DFT results

InGa4AlAs6 (P3m1) by PBE -> D_calc 4.878 g/cm³, mean nearest-neighbour distance 2.507 Å, unit-cell parameter a 4.103 Å, c lattice constant 20.32 Å, As-site bond length averaged over the 4 nearest neighbours 2.523 Å
Re2STe3 (P3m1) by rev-vdW-DF2 -> D_calc 9.447 g/cm³, mean nearest-neighbour distance 2.608 Å, unit-cell parameter a 3.474 Å, c lattice constant 13.24 Å, Re-site bond length averaged over the 6 nearest neighbours 2.637 Å
SnHf₃ (Fm-3m, cubic) by PBEsol -> D_calc 13.08 g/cm³, mean nearest-neighbour distance 2.999 Å, unit-cell parameter a 6.926 Å, Hf-site bond length averaged over the 8 nearest neighbours 2.999 Å
HfN (P6₃/mmc, hexagonal) by PBE -> D_calc 13.05 g/cm³, mean nearest-neighbour distance 2.310 Å, unit-cell parameter a 3.156 Å, Hf-site bond length averaged over the 6 nearest neighbours 2.310 Å [lab value: HfN (Fm-3m): density = 14 g/cm³ (theoretical density)]